Simulation summary

Sc2HgS4 (No. 227) / r2SCAN+rVV10 / atomic volume: 22.2 Å3/atom
Mn5Ge3C (No. 193) / r²SCAN / net magnetization: 1.47 Bohr magnetons per atom